1. low-density amorphous InGaZnO4 (5.24 g/cm³), O atom (bonded to 2 In and 1 Ga at 1.82 to 2.19 Å), melt-quench model no. 6, without defects: r2SCAN with semicore states (remark: such values missed their lab check; a learned potential made the glass) quadrupole coupling C_Q of ¹⁷O 3.55 MHz